* ordered In₀.₅Ga₀.₅P(112̄0) surface (space group P3m1, #156), 6.1 Å film: revPBE (remark: doubtful: it includes the strain energy of another functional's geometry) E_surf 0.49 J m⁻²
* 1T-MnLi₂O₂(0001) surface, 5.2 Å film: DFT-PBEsol avg. NN distance rNN 1.992 Å, film thickness (nucleus to nucleus) 3.805 Å, minimum nearest-neighbour distance 1.931 Å